First-principles data

O vacancy with added S near the amorphous HfO<sub>2</sub>/amorphous In<sub>2</sub>O<sub>3</sub> interface, 0.0 Å deep in a-HfO<sub>2</sub>, measured from interface 1 by HISS (remark: one site in one model; a metastable level in HSE06; the glass itself may hold the carrier; the defect moves or rebonds away from this site; includes a wider rearrangement of the stack; an unsure charge correction; its depth differs with its charge; the same calculation in HSE06 missed its lab check) → trap energy E<sub>T</sub> − E<sub>V</sub> for the +5/+4 transition, with respect to the a-In<sub>2</sub>O<sub>3</sub> valence band 0.91 eV